Relaxed structures from a DFT study of an As vacancy near the interface of pseudomorphic Al0.25Ga0.75As on GaAs(001)

They can include metastable forms and reference structures, such as a clean host or a free molecule. Learned potentials proposed many of the starting structures, and made any amorphous part.

A periodic cell (Al12As95Ga84, charge -1), relaxed in r2SCAN:
191
Lattice="11.3359 0 0 0 11.3359 0 0 0 34.0223" pbc="T T T"
As 1.412 1.417 0.698
As 7.079 1.417 0.698
As 4.251 4.256 0.698
As 9.919 4.256 0.698
As 1.411 7.085 0.698
As 7.08 7.085 0.698
As 4.251 9.925 0.698
As 9.918 9.924 0.699
Ga 2.83 0.006 2.121
Ga 8.498 0.005 2.121
Ga 5.664 2.839 2.121
Ga 11.333 2.84 2.12
Ga 2.83 5.674 2.12
Ga 8.499 5.673 2.12
Ga 5.664 8.508 2.12
Ga 11.332 8.507 2.12
As 4.241 1.429 3.542
As 9.911 1.428 3.54
As 1.407 4.264 3.539
As 7.076 4.263 3.54
As 4.243 7.096 3.54
As 9.91 7.096 3.541
As 1.407 9.932 3.54
As 7.075 9.931 3.54
Ga 5.658 0.014 4.962
Ga 11.326 0.015 4.963
Ga 8.493 2.848 4.96
Ga 2.822 2.852 4.962
Ga 5.658 5.683 4.962
Ga 11.326 5.682 4.962
Ga 2.825 8.517 4.96
Ga 8.491 8.516 4.961
As 1.399 1.443 6.381
As 7.071 1.437 6.378
As 4.236 4.273 6.38
As 9.904 4.271 6.379
As 1.403 7.106 6.378
As 7.069 7.106 6.381
As 4.235 9.94 6.38
As 9.902 9.94 6.379
Ga 2.819 0.031 7.8
Ga 8.485 0.023 7.804
Ga 5.653 2.857 7.801
Ga 11.313 2.857 7.809
Ga 2.819 5.696 7.804
Ga 8.485 5.689 7.802
Ga 5.65 8.525 7.806
Ga 11.32 8.525 7.8
As 4.237 1.445 9.22
As 9.884 1.449 9.228
As 1.399 4.28 9.217
As 7.062 4.279 9.218
As 4.227 7.118 9.226
As 9.899 7.112 9.215
As 7.062 9.948 9.222
As 1.392 9.959 9.209
Ga 11.31 0.034 10.64
Ga 2.822 2.871 10.643
Ga 5.645 5.694 10.645
Ga 11.313 5.696 10.639
Ga 8.477 8.526 10.639
Ga 2.811 8.559 10.638
Ga 5.65 0.031 10.654
Ga 8.458 2.862 10.661
As 1.402 1.448 12.044
As 1.395 7.137 12.035
As 7.023 1.465 12.098
As 4.231 4.286 12.066
As 9.893 4.279 12.051
As 7.058 7.117 12.056
As 4.225 9.967 12.073
As 9.883 9.958 12.053
Ga 8.451 0.026 13.482
Ga 2.838 0.089 13.504
Ga 0.02 2.894 13.462
Ga 2.817 5.73 13.463
Ga 8.471 5.691 13.476
Ga 5.647 8.54 13.486
Ga 11.29 8.518 13.461
Ga 5.568 2.855 13.568
As 1.397 4.342 14.849
As 9.9 1.485 14.875
As 7.076 4.266 14.896
As 4.24 7.125 14.898
As 9.872 7.128 14.886
As 1.441 9.922 14.871
As 7.023 9.979 14.918
As 4.083 1.525 15.04
Ga 11.086 11.111 16.095
Ga 5.57 0.059 16.344
Ga 5.672 5.697 16.306
Ga 11.262 5.663 16.291
Ga 8.445 8.523 16.307
Ga 8.512 2.9 16.368
Ga 2.837 8.52 16.366
Ga 2.509 2.934 16.556
As 7.086 1.419 17.717
As 4.273 4.277 17.694
As 1.418 7.046 17.704
As 7.087 7.09 17.733
As 10.107 4.097 17.756
As 9.894 9.897 17.772
As 4.113 10.047 17.788
Ga 0.979 2.335 18.592
Ga 5.658 2.836 19.121
Ga 8.585 5.57 19.072
Ga 2.886 5.659 19.146
Ga 0.045 8.459 19.142
Ga 5.633 8.564 19.122
Ga 8.549 0.082 19.19
Ga 2.491 0.195 19.166
As 10.133 1.496 20.374
As 1.476 4.102 20.406
As 4.244 1.386 20.521
As 7.129 4.216 20.524
As 9.935 7.033 20.516
As 4.289 7.091 20.548
As 7.121 9.916 20.527
As 1.411 9.858 20.604
Al 0.035 5.54 21.84
Ga 2.888 2.832 21.946
Ga 8.607 2.752 21.853
Al 5.713 5.643 21.929
Ga 8.526 8.47 21.939
Al 5.68 11.314 21.928
Al 11.291 11.328 21.912
Ga 2.852 8.454 21.979
As 1.432 1.387 23.336
As 7.127 1.392 23.324
As 9.948 4.207 23.332
As 1.418 6.984 23.324
As 4.297 4.241 23.371
As 7.106 7.06 23.364
As 4.271 9.902 23.368
As 9.932 9.893 23.366
Ga 0.018 8.445 24.741
Ga 0.028 2.8 24.757
Ga 5.713 2.804 24.756
Ga 2.853 5.632 24.777
Ga 8.537 5.633 24.754
Ga 5.685 8.482 24.777
Ga 2.841 11.322 24.766
Ga 8.508 11.307 24.769
As 4.272 1.4 26.189
As 9.933 1.394 26.191
As 1.433 4.218 26.202
As 7.114 4.228 26.193
As 4.262 7.064 26.199
As 9.937 7.056 26.195
As 1.429 9.879 26.178
As 7.097 9.898 26.208
Ga 2.854 2.809 27.614
Ga 8.523 2.812 27.613
Al 0.018 5.643 27.607
Al 5.686 5.645 27.6
Ga 2.846 8.484 27.613
Ga 8.518 8.479 27.612
Al 0.013 11.305 27.593
Al 5.677 11.32 27.609
As 1.423 1.389 29.029
As 7.091 1.4 29.035
As 4.267 4.24 29.034
As 9.935 4.238 29.038
As 1.423 7.066 29.036
As 7.091 7.064 29.034
As 4.261 9.909 29.037
As 9.933 9.906 29.034
Ga 0.011 2.816 30.45
Ga 5.678 2.822 30.454
Ga 2.845 5.655 30.452
Ga 8.511 5.654 30.453
Ga 0.009 8.489 30.453
Ga 5.676 8.489 30.451
Ga 2.84 11.322 30.455
Ga 8.511 11.323 30.451
As 4.253 1.411 31.88
As 9.922 1.41 31.88
As 1.422 4.242 31.877
As 7.089 4.244 31.882
As 4.254 7.079 31.881
As 9.922 7.079 31.881
As 1.42 9.911 31.882
As 7.089 9.912 31.879
Ga 2.837 2.831 33.301
Ga 8.505 2.83 33.301
Al 0.004 5.663 33.292
Al 5.671 5.665 33.295
Ga 2.837 8.498 33.301
Ga 8.504 8.498 33.301
Al 0.002 11.332 33.295
Al 5.671 11.332 33.293

A periodic cell (Al12As95Ga84, net moment 1 μB), relaxed in r2SCAN:
191
Lattice="11.3359 0 0 0 11.3359 0 0 0 34.0223" pbc="T T T"
As 1.41 1.418 0.698
As 7.079 1.418 0.698
As 4.25 4.257 0.698
As 9.918 4.258 0.698
As 1.41 7.086 0.698
As 7.078 7.086 0.698
As 4.25 9.926 0.699
As 9.918 9.926 0.697
Ga 2.828 0.005 2.123
Ga 8.496 0.004 2.122
Ga 5.661 2.839 2.123
Ga 11.33 2.838 2.122
Ga 2.828 5.672 2.122
Ga 8.496 5.673 2.122
Ga 5.662 8.507 2.122
Ga 11.33 8.507 2.123
As 4.239 1.426 3.544
As 9.909 1.426 3.542
As 1.405 4.26 3.542
As 7.073 4.261 3.542
As 4.241 7.093 3.542
As 9.908 7.094 3.542
As 1.405 9.93 3.543
As 7.074 9.928 3.542
Ga 5.655 0.009 4.963
Ga 11.323 0.012 4.966
Ga 2.818 2.844 4.966
Ga 8.489 2.844 4.961
Ga 5.655 5.679 4.965
Ga 11.323 5.678 4.962
Ga 2.822 8.512 4.962
Ga 8.488 8.512 4.964
As 1.395 1.434 6.39
As 7.067 1.431 6.381
As 4.232 4.266 6.384
As 9.9 4.266 6.381
As 1.4 7.099 6.381
As 7.066 7.1 6.386
As 4.234 9.932 6.382
As 9.9 9.934 6.384
Ga 2.816 0.013 7.803
Ga 8.481 0.017 7.805
Ga 5.647 2.847 7.801
Ga 11.308 2.855 7.813
Ga 2.813 5.685 7.805
Ga 8.483 5.681 7.805
Ga 5.647 8.518 7.809
Ga 11.318 8.518 7.801
As 4.228 1.435 9.222
As 9.883 1.44 9.232
As 1.391 4.277 9.228
As 7.059 4.267 9.222
As 4.222 7.106 9.229
As 9.899 7.105 9.22
As 1.394 9.937 9.222
As 7.059 9.942 9.227
Ga 11.315 0.026 10.638
Ga 2.803 2.848 10.639
Ga 5.64 5.682 10.64
Ga 8.481 8.523 10.637
Ga 5.64 0.023 10.653
Ga 8.454 2.85 10.661
Ga 11.313 5.701 10.654
Ga 2.805 8.524 10.655
As 7.056 7.108 12.047
As 1.395 1.433 12.062
As 7.025 1.443 12.1
As 4.216 4.265 12.056
As 9.894 4.269 12.054
As 1.386 7.125 12.09
As 9.896 9.949 12.052
As 4.212 9.954 12.075
Ga 2.802 0.032 13.519
Ga 8.484 0.019 13.478
Ga 5.567 2.846 13.534
Ga 11.311 2.854 13.473
Ga 2.809 5.676 13.481
Ga 8.471 5.688 13.456
Ga 5.639 8.526 13.464
Ga 11.313 8.578 13.51
As 9.911 1.435 14.896
As 1.39 4.255 14.9
As 7.046 4.272 14.87
As 4.223 7.109 14.881
As 9.882 7.124 14.862
As 7.049 9.948 14.882
As 4.101 1.476 15.018
As 1.364 10.024 14.98
Ga 5.649 0.062 16.283
Ga 8.486 2.869 16.264
Ga 5.642 5.683 16.285
Ga 11.29 5.691 16.251
Ga 2.775 8.506 16.284
Ga 8.475 8.524 16.286
Ga 11.333 0.177 16.497
Ga 2.581 2.838 16.568
As 7.111 1.414 17.7
As 9.986 4.193 17.664
As 4.248 4.263 17.711
As 1.414 7.051 17.698
As 7.111 7.051 17.693
As 4.279 9.888 17.664
As 9.905 9.914 17.706
Ga 0.368 2.552 18.558
Ga 8.539 0.002 19.138
Ga 5.701 2.849 19.075
Ga 2.844 5.648 19.145
Ga 8.56 5.613 19.101
Ga 5.712 8.467 19.13
Ga 11.324 8.469 19.074
Ga 3.058 11.108 19.33
As 10.088 1.456 20.355
As 1.394 4.115 20.384
As 4.287 1.447 20.54
As 7.122 4.228 20.522
As 4.271 7.075 20.538
As 9.939 7.058 20.524
As 1.395 9.87 20.543
As 7.11 9.908 20.534
Al 11.333 0.029 21.904
Ga 2.807 2.849 21.929
Ga 8.617 2.803 21.853
Al 0.036 5.578 21.855
Al 5.699 5.648 21.935
Ga 8.525 8.481 21.948
Ga 2.868 8.468 21.975
Al 5.704 11.317 21.951
As 7.153 1.413 23.31
As 4.272 4.235 23.34
As 9.957 4.232 23.336
As 1.42 7.021 23.32
As 9.951 9.916 23.336
As 1.431 1.397 23.352
As 7.102 7.065 23.359
As 4.273 9.917 23.367
Ga 5.709 2.817 24.743
Ga 0.021 8.474 24.747
Ga 0.021 2.818 24.772
Ga 2.856 5.648 24.768
Ga 8.53 5.645 24.762
Ga 5.689 8.487 24.781
Ga 2.848 11.329 24.782
Ga 8.527 11.32 24.764
As 4.281 1.412 26.181
As 9.934 1.406 26.193
As 1.436 4.237 26.193
As 7.106 4.235 26.184
As 4.262 7.072 26.193
As 9.937 7.073 26.184
As 1.431 9.894 26.183
As 7.107 9.91 26.192
Ga 2.858 2.824 27.613
Ga 8.516 2.821 27.618
Al 0.017 5.658 27.605
Al 5.685 5.654 27.602
Ga 2.846 8.49 27.619
Ga 8.52 8.49 27.614
Al 0.014 11.318 27.602
Al 5.684 11.327 27.606
As 1.428 1.403 29.023
As 7.091 1.407 29.034
As 4.268 4.249 29.033
As 9.933 4.249 29.029
As 1.422 7.074 29.034
As 7.092 7.073 29.028
As 4.265 9.917 29.029
As 9.934 9.915 29.032
Ga 0.011 2.826 30.45
Ga 5.677 2.828 30.458
Ga 2.843 5.662 30.456
Ga 8.511 5.662 30.455
Ga 0.008 8.496 30.458
Ga 5.677 8.495 30.453
Ga 2.843 11.33 30.454
Ga 8.51 11.329 30.456
As 4.253 1.416 31.878
As 9.923 1.416 31.876
As 1.421 4.247 31.876
As 7.09 4.249 31.879
As 4.254 7.085 31.878
As 9.921 7.084 31.879
As 1.422 9.917 31.878
As 7.089 9.916 31.878
Al 0.002 -0.001 33.295
Ga 2.835 2.833 33.304
Ga 8.504 2.833 33.303
Al 0.002 5.666 33.295
Al 5.67 5.667 33.296
Ga 2.836 8.501 33.304
Ga 8.503 8.501 33.304
Al 5.669 11.335 33.296

A periodic cell (Al12As95Ga84, net moment 1 μB), relaxed in r2SCAN:
191
Lattice="11.3359 0 0 0 11.3359 0 0 0 34.0223" pbc="T T T"
As 1.416 1.417 0.698
As 7.084 1.417 0.698
As 4.255 4.256 0.699
As 9.923 4.256 0.698
As 1.416 7.085 0.698
As 7.084 7.085 0.699
As 4.255 9.924 0.698
As 9.922 9.923 0.699
Ga 2.836 0.003 2.118
Ga 8.504 0.003 2.119
Ga 0.002 2.837 2.118
Ga 5.671 2.837 2.118
Ga 2.836 5.672 2.118
Ga 8.504 5.67 2.118
Ga 0.002 8.505 2.119
Ga 5.67 8.505 2.118
As 4.254 1.42 3.537
As 9.922 1.42 3.537
As 1.419 4.255 3.537
As 7.087 4.255 3.537
As 4.253 7.088 3.537
As 9.921 7.087 3.537
As 1.419 9.923 3.537
As 7.086 9.922 3.537
Ga 0.003 0.004 4.955
Ga 5.67 0.004 4.954
Ga 2.838 2.839 4.953
Ga 8.506 2.837 4.954
Ga 0.003 5.671 4.955
Ga 5.671 5.672 4.955
Ga 2.836 8.507 4.954
Ga 8.504 8.505 4.953
As 1.421 1.423 6.373
As 7.088 1.421 6.372
As 4.254 4.255 6.373
As 9.922 4.254 6.374
As 1.419 7.089 6.372
As 7.087 7.088 6.374
As 4.253 9.924 6.374
As 9.921 9.922 6.372
Ga 2.838 0.006 7.792
Ga 8.504 0.003 7.789
Ga 0.005 2.839 7.792
Ga 5.673 2.838 7.79
Ga 2.837 5.675 7.79
Ga 8.504 5.67 7.791
Ga 0.002 8.506 7.789
Ga 5.669 8.506 7.791
As 4.258 1.423 9.21
As 9.922 1.42 9.207
As 1.422 4.26 9.211
As 7.088 4.254 9.211
As 4.253 7.09 9.211
As 9.921 7.089 9.209
As 1.418 9.923 9.207
As 7.087 9.923 9.208
Ga 0.001 0.003 10.624
Ga 5.673 0.003 10.628
Ga 2.847 2.849 10.628
Ga 8.508 2.836 10.627
Ga 0.002 5.674 10.628
Ga 5.67 5.671 10.628
Ga 2.835 8.509 10.626
Ga 8.498 8.5 10.625
As 1.423 1.424 12.03
As 7.085 1.427 12.049
As 9.922 4.255 12.045
As 1.425 7.087 12.049
As 7.085 7.087 12.048
As 4.253 9.924 12.045
As 9.917 9.918 12.043
As 4.26 4.262 12.056
Ga 2.863 0.043 13.45
Ga 0.041 2.864 13.45
Ga 5.666 2.841 13.486
Ga 2.84 5.668 13.485
Ga 8.502 5.668 13.466
Ga 5.666 8.503 13.466
Ga 11.32 8.483 13.455
Ga 8.482 11.322 13.455
As 4.232 1.445 14.903
As 9.911 1.461 14.854
As 1.443 4.234 14.903
As 7.101 4.253 14.896
As 4.252 7.102 14.896
As 9.92 7.072 14.894
As 1.46 9.912 14.854
As 7.07 9.922 14.894
Ga 11.113 11.114 16.077
Ga 5.627 0.005 16.299
Ga 8.516 2.851 16.343
Ga 0.002 5.628 16.299
Ga 5.668 5.669 16.3
Ga 2.848 8.517 16.344
Ga 8.475 8.477 16.291
Ga 2.728 2.731 16.433
As 7.068 1.418 17.706
As 4.244 4.245 17.692
As 1.417 7.069 17.706
As 7.079 7.081 17.729
As 9.896 9.896 17.748
As 10.073 4.11 17.752
As 4.109 10.074 17.752
Ga 2.49 0.346 19.037
Ga 0.349 2.487 19.033
Ga 8.492 0.037 19.142
Ga 5.653 2.851 19.123
Ga 8.568 5.607 19.112
Ga 2.85 5.654 19.123
Ga 0.036 8.492 19.142
Ga 5.606 8.569 19.113
As 4.198 1.437 20.502
As 9.964 1.417 20.518
As 1.435 4.197 20.5
As 7.1 4.248 20.529
As 4.247 7.1 20.53
As 9.924 7.079 20.529
As 7.08 9.924 20.529
As 1.417 9.963 20.519
Al 5.631 0.005 21.913
Ga 8.523 2.832 21.938
Al 0.005 5.631 21.912
Al 5.678 5.678 21.937
Ga 2.832 8.523 21.939
Ga 2.86 2.861 21.974
Ga 8.496 8.496 21.953
Al 11.312 11.312 21.962
As 7.072 1.411 23.336
As 1.41 7.072 23.336
As 1.414 1.414 23.357
As 9.929 4.249 23.363
As 4.273 4.274 23.379
As 7.082 7.082 23.37
As 4.249 9.929 23.364
As 9.907 9.908 23.383
Ga 2.826 0.007 24.784
Ga 8.484 -0.001 24.779
Ga 0.007 2.827 24.784
Ga 5.68 2.835 24.781
Ga 2.834 5.68 24.781
Ga 8.507 5.665 24.784
Ga 5.665 8.508 24.784
Ga 11.335 8.484 24.779
As 4.253 1.421 26.201
As 9.911 1.416 26.198
As 7.092 4.248 26.207
As 1.421 4.253 26.201
As 4.248 7.092 26.207
As 9.919 7.08 26.21
As 1.416 9.911 26.198
As 7.08 9.919 26.21
Al 5.664 0.003 27.62
Ga 2.836 2.837 27.625
Ga 8.506 2.833 27.63
Al 0.003 5.664 27.62
Al 5.669 5.669 27.614
Ga 2.833 8.506 27.63
Ga 8.502 8.502 27.627
Al 11.332 11.333 27.609
As 1.412 1.412 29.035
As 7.081 1.414 29.042
As 4.256 4.257 29.04
As 9.925 4.254 29.044
As 1.414 7.082 29.043
As 7.081 7.081 29.041
As 4.253 9.926 29.044
As 9.923 9.924 29.041
Ga 2.832 0.003 30.461
Ga 8.502 0.001 30.462
Ga 0.003 2.832 30.461
Ga 5.669 2.836 30.462
Ga 2.836 5.67 30.462
Ga 8.503 5.669 30.461
Ga 0 8.503 30.462
Ga 5.668 8.503 30.461
As 4.25 1.42 31.883
As 9.919 1.418 31.884
As 1.419 4.251 31.883
As 7.087 4.252 31.884
As 4.251 7.087 31.884
As 9.919 7.087 31.883
As 1.417 9.92 31.884
As 7.086 9.919 31.883
Al 0.001 0.002 33.298
Al 5.669 0.003 33.296
Ga 2.836 2.837 33.305
Ga 8.504 2.836 33.304
Al 0.002 5.67 33.296
Al 5.67 5.67 33.298
Ga 2.835 8.505 33.304
Ga 8.503 8.504 33.305

A periodic cell (Al12As95Ga84, charge +1), relaxed in r2SCAN:
191
Lattice="11.3359 0 0 0 11.3359 0 0 0 34.0223" pbc="T T T"
As 1.409 1.415 0.699
As 7.077 1.415 0.7
As 4.248 4.254 0.698
As 9.916 4.254 0.699
As 1.409 7.082 0.7
As 7.077 7.083 0.699
As 4.248 9.922 0.7
As 9.916 9.922 0.699
Ga 2.831 0.005 2.12
Ga 8.5 0.005 2.12
Ga 5.665 2.84 2.12
Ga 11.334 2.839 2.119
Ga 2.832 5.673 2.12
Ga 8.499 5.673 2.119
Ga 5.666 8.507 2.119
Ga 11.334 8.508 2.12
As 4.246 1.427 3.539
As 9.915 1.427 3.541
As 1.412 4.261 3.539
As 7.079 4.263 3.54
As 4.247 7.094 3.54
As 9.914 7.095 3.539
As 1.411 9.932 3.542
As 7.08 9.929 3.539
Ga 5.666 0.015 4.953
Ga 11.334 0.018 4.961
Ga 2.832 2.849 4.956
Ga 8.5 2.85 4.954
Ga 5.666 5.684 4.958
Ga 11.334 5.683 4.953
Ga 2.833 8.517 4.954
Ga 8.5 8.517 4.955
As 1.413 1.442 6.385
As 7.08 1.436 6.374
As 4.246 4.271 6.378
As 9.914 4.273 6.376
As 1.412 7.104 6.374
As 7.081 7.106 6.381
As 4.248 9.939 6.376
As 9.913 9.939 6.379
Ga 2.835 0.023 7.792
Ga 8.496 0.025 7.791
Ga 5.667 2.856 7.787
Ga 11.332 2.868 7.797
Ga 2.83 5.694 7.79
Ga 8.504 5.694 7.793
Ga 5.667 8.53 7.795
Ga 11.335 8.524 7.788
As 4.252 1.444 9.216
As 9.914 1.445 9.211
As 1.407 4.297 9.225
As 7.083 4.277 9.209
As 4.244 7.115 9.213
As 9.917 7.117 9.219
As 1.414 9.943 9.21
As 7.08 9.951 9.223
Ga 5.666 0.035 10.641
Ga 11.331 0.026 10.619
Ga 2.825 2.863 10.613
Ga 8.504 2.869 10.623
Ga 5.67 5.702 10.614
Ga 2.832 8.536 10.629
Ga 8.505 8.539 10.632
Ga 0.001 5.726 10.652
As 1.414 1.442 12.037
As 4.24 4.287 12.028
As 9.919 4.285 12.05
As 7.081 7.121 12.041
As 7.105 1.445 12.062
As 1.401 7.174 12.091
As 4.237 9.956 12.061
As 9.924 9.958 12.061
Ga 11.311 2.828 13.443
Ga 5.678 2.887 13.427
Ga 2.845 5.728 13.432
Ga 8.506 5.714 13.45
Ga 2.782 0.007 13.472
Ga 8.53 0.029 13.493
Ga 5.666 8.536 13.453
Ga 0.005 8.624 13.552
As 4.272 1.403 14.85
As 1.377 4.298 14.839
As 9.946 1.45 14.934
As 7.066 4.302 14.855
As 4.232 7.138 14.877
As 9.926 7.121 14.882
As 7.087 9.943 14.88
As 1.365 10.11 15.048
Ga 3.077 3.106 16.033
Ga 8.482 2.885 16.249
Ga 5.705 0.032 16.308
Ga 5.682 5.735 16.269
Ga 11.309 5.689 16.308
Ga 2.78 8.537 16.278
Ga 8.532 8.553 16.29
Ga 0.073 0.364 16.652
As 7.128 1.417 17.703
As 9.945 4.199 17.686
As 4.288 4.29 17.729
As 1.416 7.081 17.703
As 7.128 7.091 17.7
As 4.271 9.901 17.672
As 9.952 9.975 17.716
Ga 0.056 2.454 18.76
Ga 5.704 2.808 19.095
Ga 2.776 5.625 19.135
Ga 8.527 5.624 19.118
Ga 5.673 8.451 19.138
Ga 11.307 8.481 19.094
Ga 8.488 11.286 19.156
Ga 3.021 11.102 19.334
As 1.349 4.048 20.357
As 4.26 1.433 20.54
As 9.941 1.386 20.487
As 7.088 4.229 20.529
As 4.229 7.038 20.527
As 9.922 7.055 20.528
As 1.379 9.862 20.564
As 7.067 9.872 20.551
Al 0.005 5.547 21.848
Ga 2.781 2.825 21.938
Ga 8.526 2.809 21.929
Al 5.661 5.636 21.948
Ga 2.842 8.44 21.988
Ga 8.501 8.459 21.968
Al 5.668 11.296 21.963
Al 11.314 11.329 21.957
As 7.094 1.388 23.346
As 4.237 4.218 23.346
As 9.93 4.221 23.349
As 1.39 6.988 23.317
As 1.409 1.383 23.369
As 7.074 7.046 23.367
As 4.245 9.892 23.373
As 9.92 9.888 23.362
Ga 5.663 2.802 24.771
Ga 11.332 2.805 24.79
Ga 2.828 5.631 24.782
Ga 8.503 5.634 24.781
Ga 11.332 8.443 24.762
Ga 5.667 8.471 24.796
Ga 2.825 11.306 24.797
Ga 8.499 11.304 24.788
As 4.248 1.392 26.199
As 9.911 1.392 26.202
As 1.413 4.222 26.204
As 7.08 4.219 26.192
As 4.239 7.056 26.198
As 9.913 7.054 26.199
As 1.408 9.87 26.188
As 7.082 9.893 26.205
Ga 2.833 2.811 27.631
Ga 8.495 2.81 27.63
Al 5.665 5.642 27.612
Al 11.334 5.644 27.62
Ga 2.829 8.476 27.631
Ga 8.502 8.478 27.63
Al 5.665 11.314 27.62
Al 11.332 11.303 27.609
As 1.407 1.387 29.032
As 7.075 1.394 29.041
As 4.251 4.236 29.039
As 9.916 4.235 29.038
As 1.407 7.061 29.041
As 7.075 7.06 29.035
As 4.248 9.903 29.037
As 9.918 9.903 29.039
Ga 5.665 2.82 30.465
Ga 11.333 2.815 30.458
Ga 2.832 5.653 30.464
Ga 8.498 5.653 30.463
Ga 5.665 8.486 30.461
Ga 11.333 8.487 30.465
Ga 2.83 11.32 30.462
Ga 8.499 11.321 30.464
As 4.244 1.407 31.882
As 9.913 1.407 31.882
As 1.411 4.238 31.879
As 7.08 4.241 31.883
As 4.245 7.076 31.882
As 9.912 7.076 31.883
As 1.413 9.908 31.883
As 7.08 9.907 31.881
Ga 2.831 2.829 33.306
Ga 8.5 2.829 33.306
Al 5.665 5.664 33.298
Al 11.334 5.662 33.297
Ga 2.832 8.497 33.307
Ga 8.499 8.497 33.306
Al 5.665 11.331 33.298
Al 11.334 11.331 33.298

A periodic cell (Al12As95Ga84, charge +1), relaxed in r2SCAN:
191
Lattice="11.3359 0 0 0 11.3359 0 0 0 34.0223" pbc="T T T"
As 1.414 1.422 0.699
As 7.082 1.422 0.699
As 4.253 4.26 0.699
As 9.921 4.26 0.699
As 1.414 7.089 0.699
As 7.082 7.09 0.699
As 4.253 9.929 0.7
As 9.921 9.929 0.698
Ga 2.829 0.005 2.12
Ga 8.497 0.004 2.119
Ga 5.662 2.838 2.12
Ga 11.331 2.838 2.119
Ga 2.829 5.672 2.12
Ga 8.497 5.673 2.119
Ga 5.663 8.506 2.119
Ga 11.33 8.507 2.119
As 4.24 1.424 3.542
As 9.911 1.423 3.538
As 1.407 4.257 3.54
As 7.074 4.259 3.539
As 4.242 7.091 3.538
As 9.909 7.092 3.539
As 1.406 9.927 3.539
As 7.075 9.926 3.539
Ga 5.654 0.004 4.954
Ga 11.321 0.004 4.956
Ga 2.817 2.838 4.959
Ga 8.488 2.838 4.952
Ga 5.654 5.672 4.955
Ga 11.321 5.672 4.954
Ga 2.82 8.506 4.952
Ga 8.486 8.506 4.956
As 1.393 1.423 6.383
As 7.067 1.424 6.373
As 4.232 4.259 6.378
As 9.898 4.258 6.375
As 1.399 7.092 6.373
As 7.065 7.091 6.38
As 4.232 9.924 6.375
As 9.9 9.926 6.377
Ga 2.812 0.001 7.79
Ga 8.477 0.006 7.789
Ga 5.647 2.838 7.787
Ga 11.303 2.84 7.796
Ga 2.81 5.676 7.79
Ga 8.477 5.668 7.791
Ga 5.641 8.505 7.793
Ga 11.315 8.505 7.787
As 4.228 1.422 9.209
As 9.874 1.429 9.223
As 1.39 4.258 9.21
As 7.054 4.255 9.217
As 4.22 7.092 9.222
As 9.894 7.089 9.208
As 1.391 9.921 9.214
As 7.056 9.928 9.212
Ga 5.635 0.004 10.627
Ga 11.308 0.011 10.612
Ga 2.809 2.841 10.619
Ga 8.446 2.836 10.65
Ga 5.632 5.667 10.63
Ga 11.302 5.668 10.621
Ga 2.801 8.507 10.639
Ga 8.469 8.502 10.614
As 1.393 1.422 12.036
As 9.886 4.253 12.048
As 7.05 7.09 12.04
As 9.884 9.932 12.027
As 6.997 1.435 12.089
As 4.214 4.248 12.059
As 1.39 7.068 12.058
As 4.216 9.936 12.06
Ga 0.007 2.861 13.442
Ga 8.457 5.666 13.448
Ga 11.284 8.494 13.423
Ga 8.442 11.329 13.43
Ga 2.829 0.054 13.471
Ga 5.547 2.829 13.55
Ga 2.805 5.644 13.49
Ga 5.635 8.507 13.452
As 9.871 1.461 14.838
As 1.433 9.899 14.848
As 1.385 4.229 14.929
As 7.05 4.245 14.881
As 4.227 7.085 14.878
As 9.867 7.108 14.853
As 7.033 9.94 14.876
As 4.061 1.473 15.046
Ga 11.064 11.095 16.026
Ga 11.283 5.69 16.242
Ga 5.632 0.056 16.274
Ga 8.48 2.862 16.312
Ga 5.619 5.641 16.286
Ga 2.801 8.465 16.31
Ga 8.436 8.49 16.271
Ga 2.47 2.768 16.65
As 7.086 1.415 17.704
As 4.2 4.223 17.714
As 9.971 4.233 17.684
As 1.413 7.039 17.702
As 7.077 7.042 17.699
As 4.272 9.9 17.672
As 9.885 9.886 17.728
Ga 0.371 2.779 18.759
Ga 8.545 0.056 19.136
Ga 5.69 2.864 19.093
Ga 8.545 5.646 19.118
Ga 0.026 8.466 19.095
Ga 5.72 8.497 19.138
Ga 2.882 5.681 19.156
Ga 3.074 11.138 19.345
As 10.113 1.485 20.36
As 1.449 4.223 20.487
As 7.121 4.245 20.527
As 9.936 7.088 20.53
As 1.408 9.895 20.546
As 7.135 9.937 20.529
As 4.298 1.464 20.565
As 4.293 7.107 20.55
Al 0.015 0.048 21.92
Ga 8.624 2.833 21.868
Al 0.028 5.646 21.912
Al 5.725 0 21.966
Ga 2.834 2.862 21.979
Al 5.71 5.669 21.952
Ga 2.881 8.493 21.991
Ga 8.533 8.511 21.966
As 7.17 1.435 23.319
As 9.961 9.944 23.346
As 1.438 1.415 23.37
As 4.29 4.262 23.364
As 9.962 4.255 23.352
As 1.434 7.065 23.351
As 7.113 7.088 23.368
As 4.289 9.938 23.375
Ga 2.862 0.01 24.799
Ga 8.537 0.007 24.782
Ga 0.027 2.838 24.791
Ga 5.726 2.838 24.763
Ga 2.865 5.67 24.792
Ga 8.535 5.668 24.782
Ga 0.03 8.509 24.773
Ga 5.699 8.505 24.797
As 4.294 1.43 26.189
As 9.942 1.425 26.206
As 1.444 4.255 26.204
As 7.117 4.255 26.199
As 4.273 7.093 26.206
As 9.947 7.095 26.193
As 1.444 9.919 26.2
As 7.117 9.928 26.199
Al 0.023 0.002 27.618
Al 5.693 0.006 27.617
Ga 2.867 2.84 27.625
Ga 8.524 2.838 27.635
Al 0.023 5.676 27.617
Al 5.691 5.67 27.617
Ga 2.855 8.507 27.636
Ga 8.527 8.506 27.628
As 1.437 1.419 29.033
As 7.099 1.42 29.042
As 4.276 4.263 29.041
As 9.942 4.264 29.039
As 1.43 7.087 29.042
As 7.1 7.088 29.036
As 4.275 9.932 29.038
As 9.942 9.929 29.04
Ga 2.849 0.005 30.463
Ga 8.516 0.004 30.464
Ga 0.018 2.839 30.459
Ga 5.682 2.838 30.466
Ga 2.848 5.672 30.465
Ga 8.516 5.673 30.464
Ga 0.013 8.507 30.466
Ga 5.683 8.507 30.462
As 4.259 1.425 31.884
As 9.93 1.426 31.88
As 1.428 4.256 31.882
As 7.096 4.258 31.883
As 4.26 7.093 31.882
As 9.927 7.093 31.883
As 1.428 9.925 31.882
As 7.095 9.925 31.882
Al 0.005 0.005 33.298
Al 5.673 0.004 33.299
Ga 2.838 2.838 33.307
Ga 8.508 2.838 33.306
Al 0.005 5.672 33.298
Al 5.672 5.672 33.299
Ga 2.839 8.507 33.307
Ga 8.506 8.506 33.307
